compound; space group; system; method; remark; result
gas-phase dissociative ionization e⁻ + Ru(MeCp) → Ru + MeCp⁺ + 2 e⁻; -; -; r2SCAN-D4//ωB97X-D3(BJ); "not checked against measurements; an atom's spin-orbit lowering may be too small; a ground state's spin is unsure"; thermodynamic threshold energy at 0 K 10.92 eV
lanthanum and molybdenum co-doped o-HfO2 (Pbcn), dopant contents 6.25% La and 3.12% Mo of cation sites; -; stress-free, one quasi-random Hf29La2MoO64 cell; r2SCAN+rVV10; -; "average QTAIM atomic charge of La 2.17 e; average QTAIM atomic charge of Hf 2.73 e; average QTAIM atomic charge of Mo 2.89 e; average QTAIM atomic charge of O -1.35 e"
the fcc Cu(111) / 3 C atoms per nm² / fcc Cu(111) junction; -; listed from the bottom up, close-packed rows parallel, the two leads aligned; GGA-PBEsol; "the same calculation in r2SCAN missed its lab check; an idealized interface"; W_sep,min 2.99 J m-2
W (tungsten); Im-3m, no. 229; ledge along [001] on the (110)-oriented surface, unreconstructed, one layer high, from the vicinal (750) surface with terraces 13.4 Å wide; r2SCAN+rVV10 on rescaled PBEsol geometries; such dipoles came out smaller than the few measured ones; step dipole moment per repeat unit (positive when it reduces the work function) 0.320 D
gaseous ZrClI; -; name: chloroiodozirconium; ωB97X-D3(BJ); -; "interatomic distance d(Zr-Cl) 2.351 Å; interatomic distance d(Zr-I) 2.681 Å; Cl–Zr–I angle 149 °"
CaCdPb; P-62m; r2SCAN structure; r2SCAN + SOC + Boltzmann transport with a constant mean free path; "the same calculation in r2SCAN missed its lab check; a component's sign depends on the scattering that is assumed"; "295 K ordinary Hall coeff. (low field, B along a, − for electrons, + for holes) -26.3 ×10⁻¹⁰ m³/C; low-field ordinary Hall coefficient RH at 295 K for B ∥ c -2.79 ×10⁻¹⁰ m³/C; direction-averaged ordinary low-field Hall coefficient RH at 295 K (negative for electrons) -18.5 ×10⁻¹⁰ m³/C"
isolated He⁰–Ti⁰ atom pair; -; lowest electronic state found, relative to the separate atoms; scalar-relativistic LDA; not checked against measurements; "energy relative to the separated atoms at R = 0.05 Å 8930.8 eV; energy relative to the separated atoms at R = 0.07 Å 5682.0 eV; energy relative to the separated atoms at R = 0.1 Å 3379.3 eV; energy relative to the separated atoms at R = 0.125 Å 2390.5 eV; energy relative to the separated atoms at R = 0.15 Å 1781.3 eV; energy relative to the separated atoms at R = 0.2 Å 1090.3 eV"
gaseous AlCl2(NMe2); -; name: dichloro(dimethylamido)aluminium; r2SCAN-D4//ωB97X-D3(BJ); this method's mean absolute error is over its lab check's limit; VIE 8.63 eV
aqueous cleavage of the Si-C bond of Si(OH)3-C2H5 (a cluster model of a low-k film, as made or after a plasma) by HF; -; 3 further explicit waters, etchant at 1 mol/L, associative path; DLPNO-CCSD(T)/CBS//B3LYP-D4 plus ωB97M-V/SMD solvation; this method missed its lab check; "ΔGRC relative to isolated reactants (T = 25 °C) 24.4 kJ/mol; G_rel of the Si–F bond-forming, H-transfer transition state TS1 (25 °C, zero at separated reactants) 82.6 kJ/mol; Gibbs energy of the addition intermediate at 25 °C measured from the isolated reactants 71.9 kJ/mol; Gibbs free energy change ΔG on going from the separated reactants to the second TS (Si–C scission and hydrogen transfer) at 25 °C 171.3 kJ/mol; relative free energy of the product complex (PC) at 25 °C, with the sum of the isolated reactants set to zero -105.3 kJ/mol"
hydroxylated (0001) surface of α-quartz SiO2 with 9.7 geminal Si-OH groups per nm²; -; "etch step (*O)Si(OH)3 + HF(g) → *OH + SiF(OH)3(g) (HF breaking the last Si-O back bond; once the site has reacted with 1 H2O), 1.44 nm² cell"; HSE06-D3(BJ)//r2SCAN+rVV10 with a ωB97M-V cluster correction; not checked against measurements; "adsorption energy E_ads before reaction (negative = exothermic) -0.27 eV; reaction energy ΔEr (free reactants → free products) 0.41 eV; E(adsorbed products) − E(separated reactants) -0.77 eV; E_des of the gaseous product 1.18 eV"
sinoite (disilicon dinitride oxide); -; O_N-V_N associate, charge -1, spin 1/2, about C1 symmetry, nucleus: Si with 1 O at 1.65 Å, 2 N at 1.75 to 1.77 Å and 1 Si at 2.25 Å, 2.25 Å from the atom with the most spin; r2SCAN on HSE06 geometries; the isotropic part lacks core polarization; "isotropic ²⁹Si hyperfine parameter A_iso 24.0 MHz; ²⁹Si anisotropic HFCC A_aniso (A∥ = A_iso + 2A_aniso) -3.27 MHz"
F-covered Ge(111) with one adatom bound to each topmost Ge; -; etch step (*Ge)3GeF + HF(g) → (*Ge)2GeF2 + *GeH (HF breaking the Ge-Ge back bond), 1.25 nm² cell; rev-vdW-DF2//r2SCAN+rVV10; r2SCAN+rVV10 missed its lab check on barriers; "Ea (from the adsorbed state) 1.81 eV; reverse barrier 0.94 eV; overall forward barrier (maximum energy rise between any two states in reaction order) 1.81 eV"
first transition state in the aqueous cleavage of the Si-Si bond of SiH2-Si on an edge of a ten-atom cage cut from silicon and capped with H, as on a (100) face (a cluster model of silicon) by HF2⁻; -; "3 further explicit waters, etchant at 1 mol/L, associative path; at this point: Si-F forms and 2 H transfers"; ωB97M-V/SMD//B3LYP-D4; -; "WBI(Si–Si_leaving) 0.97; IAO charge on the central Si atom 0.43 e; charge of the departing Si atom in the intrinsic atomic orbital basis 0.03 e; WBI(Si–F, forming) 0.17"
Si-rich hydrogenated amorphous silicon nitride (a-SiN:H, 13 at.% H, Si52N56H16 supercell); -; reaction Si-Si + H2O → Si-OH + H-Si of one molecule with one Si-Si bond, at one 2.26 Å bond picked for a low transition state, with the attacked Si bonded to 3 N and 1 Si, and the leaving Si to 3 N and 1 Si at angles of 96°, 109° and 122° to the bond; r2SCAN+rVV10; the glass is a bond-switching model; "zero-point energy correction to the pre-reaction complex energy (relative to the free gas and the empty glass) 0.10 eV; ΔZPE of reaction (vs. free molecule + bare glass) 0.07 eV"
Si(CH3)3(OH) adsorbate on Ru(0001); -; -; RPBE//rev-vdW-DF2; the same calculation in rev-vdW-DF2 missed its lab check; "adsorption energy E_ads (negative = bound) 0.08 eV; formation energy ΔEf with respect to gaseous CH4, SiH4, H2O and H2 0.40 eV"
an O vacancy with added N near the interface of amorphous Al2O3 on amorphous InGa3Zn2O8; -; 0.7 Å into the amorphous Al2O3 from interface 1; HSE; one site in one model; "net spin moment of the cell at charge +1 0.00 μB; nearest-neighbour distance of the N atom (N–O), q = +1 1.534 Å; Q(N) from IAO analysis, charge state +1 -0.61 e"
acid hydrolysis of the Si–N bond in SiH2(NH2)-NHSiH3 (a cluster model of H-rich nitride or polysilazane) by H3O⁺ in aqueous solution; -; 3 further explicit waters, etchant at 1 mol/L, associative path; ωB97M-V/C-PCM//B3LYP-D4; "this method missed its lab check; in ωB97M-V/SMD it lies below a neighboring minimum, so is no barrier from that side"; relative Gibbs energy of TS2 (hydrogen transfer, 25 °C, separated reactants as zero) -12.8 kJ/mol
the gas-phase protolysis CoCp2 + HI → CoCpI + CpH; -; -; ωB97X-D3(BJ); -; "transition-state entropy at 298 K and 1 bar (relative to the separated reactants, doublet path, step 2 of 2) -151.2 J/(mol K); zero-point contribution to the transition-state enthalpy (relative to the separated reactants, doublet path, step 2 of 2) 21.7 kJ/mol"
otherwise hydrogen-terminated Si(001) 2x1 surface whose outermost substrate layer is Ge; -; "reaction SiHCl* → Si* + HCl(g) (elimination from an adsorbed fragment; the group's Cl leaves with one of its own H atoms) bridging neighbouring atoms of two dimers in one row (Ge and Ge), 2.36 nm² cell"; HSE06-D3(BJ)//r2SCAN+rVV10 with a ωB97M-V cluster correction; not checked against measurements; "energy change of reaction, final state = separated products 2.11 eV; reaction energy with products still adsorbed 1.96 eV; ΔE_des of the gaseous product 0.15 eV"
amorphous phase of In-Ga-Zn-O with 1:2:1 cation stoichiometry; -; "O atom (bonded to 2 In and 1 Ga; 3.08 Å from the defect) at an O vacancy (charge +2; the missing O was bonded to 1 In and 2 Ga; nearest metals In at 1.8 Å, Ga at 1.9 Å, Ga at 2.2 Å, Ga at 3.5 Å and Zn at 3.7 Å)"; LAK on r2SCAN geometries; "such values missed their lab check; a learned potential made the glass; includes a lasting rearrangement of the glass"; ¹⁷O quadrupole coupling C_Q (eQV_zz/h) 3.21 MHz
tr6-calcium disilicide; -; -; GGA-PBEsol; not checked against measurements; "spin-summed Fermi surface area 8.34 Å⁻²; vF (Fermi-surface average) 6.63 ×10⁵ m/s; DOS at EF 0.174 states/(eV atom)"
gaseous HNSi; -; name: iminosilylene; binary-encounter-Bethe (BEB) theory on Hartree-Fock orbitals with an ωB97M-V threshold; not checked against measurements; "electron-impact TICS at 100 eV 5.57 Å²; electron-impact TICS at 200 eV 4.22 Å²; electron-impact TICS at 500 eV 2.39 Å²; electron-impact TICS at 1000 eV 1.43 Å²"
ligand-exchange intermediate for MoF5(g) + AlCl3(g) → MoClF4(g) + AlCl2F(g); -; doublet, with both the old and the new bonds; ωB97X-V; -; "total Hirshfeld charge of the reactant 1 fragment 0.06 e; sum of atomic spin populations over the first reactant 0.97"
hydroxylated monoclinic HfO2(-111), with 2.3 terminal OH and 2.3 bridging OH per nm²; -; I atom (bonded to Hf) of intact adsorbed HfI4, coverage 0.76 per nm²; r2SCAN on r2SCAN+rVV10 geometries; "at best metastable, as a reacted form is lower; a bond of the surface opens"; "initial-state Bader charge of I (no core hole) -0.57 e; Bader charge on core-ionised I, counting the hole's positive charge 0.11 e; Bader electrons gained by the adsorbate upon core-hole creation (overestimates the charge transfer) 0.19"